Computed values

According to r2SCAN+rVV10, C₁₃H₁₃N₃OS (P2₁) has a nearest-neighbour H–O distance of 0.99 Å, a nearest-neighbour H–N distance of 1.01 Å, a nearest-neighbour C–H distance of 1.08 Å, a nearest-neighbour C–N distance of 1.30 Å, a nearest-neighbour C–O distance of 1.35 Å and a shortest C–C bond length of 1.37 Å.